orthorhombic SnGeSe2 (Pmc21) by GW (G0W0@PBE) → theoretical min. direct gap 1.177 eV
cubic GeSiO3 (Pm-3m) by HSE → theoretical min. direct gap 3.526 eV
Pb3ZrTi2O9 (Pm), +4.5% shear strain between [100] and [010] by GGA-PBEsol → theoretical min. direct gap 2.372 eV
monoclinic GeSi2N4 (Pm), +2% biaxial strain in (001), no Poisson relaxation by GGA-PBEsol → theoretical min. direct gap 3.005 eV
rhombohedral Cs3LuCl3Br3 (R3m), external pressure of 0.5 GPa by PBE0@PBE → theoretical min. direct gap 6.425 eV
rhombohedral lithium bismuthate (R-3c), using the LiNbO3 cell parameters by PBE0@PBE → theoretical min. direct gap 3.243 eV [lab value: unstrained LiBiO3 (Pccn): band gap = 1.63 eV]
orthorhombic Mg3PAs (Pmm2) by HSEsol → theoretical min. direct gap 1.943 eV
anti-Ruddlesden-Popper Ba4Sb2O (I4/mmm) by GGA-PBEsol → theoretical min. direct gap 0.813 eV